Simulation summary

With HSEsol, we obtain for Sn4GeSi7 (Cm) a density of states within about 0.4 eV of the Fermi energy of 0.031 states/eV per atom.
With EV93, we obtain for the neutral Ga vacancy (12-fold site) in AgGa6 (P4/mmm) (28-atom cell) a density of states within about 0.4 eV of the Fermi energy of 0.374 states/eV per atom.
Calculations on a neutral Ta vacancy (site 2 of 2) in HfTaNbN3 (P3m1) (48-atom cell) with PBEsol yield a density of states within about 0.4 eV of the Fermi energy of 0.285 states/eV per atom.
With PBEsol, we obtain for Ag at the Pt position in LaPtAs (P63/mmc) (1 in 8) a density of states within about 0.4 eV of the Fermi energy of 0.493 states/eV per atom.
With r2SCAN+SOC, we obtain for Lu substituting for Y in YCuP (I41md) (1 in 10) a density of states within about 0.4 eV of the Fermi energy of 0.371 states/eV per atom.
Calculations on a neutral Ta antisite on the Nb site in TaNbGe4 (C2/m) (48-atom cell) with HISS yield a density of states within about 0.4 eV of the Fermi energy of 0.224 states/eV per atom.
Calculations on Pt at the Au position in Mg4AuZn3 (R-3m) (1 in 4) with vdW-DF2 yield a density of states within about 0.4 eV of the Fermi energy of 0.334 states/eV per atom.
Calculations on Ga at the Sb position in Sc4CuC2Sb (P-6m2) (1 in 4) with HISS yield a density of states within about 0.4 eV of the Fermi energy of 0.395 states/eV per atom.
With PBEsol, we obtain for Ca8Bi5S (I-4) a density of states within about 0.4 eV of the Fermi energy of 0.411 states/eV per atom.
Calculations on Ta at the Y position in YNiGe (Pnma) (1 in 8) with HSE06 yield a density of states within about 0.4 eV of the Fermi energy of 0.362 states/eV per atom.
Calculations on FePt3Ni2 (P-1) with HSE06 yield a density of states within about 0.4 eV of the Fermi energy of 0.353 states/eV per atom, a near-E_F spin polarization of -30.47 % and a maximum local spin moment of 3.630 μB.
Calculations on N at the C position (next to 3 Hf and 3 Ta) in V2HfTa2C5 (R3m) (1 in 20) with HSE06 (remark: doubtful: the cell isn't fully relaxed) yield a density of states within about 0.4 eV of the Fermi energy of 0.268 states/eV per atom.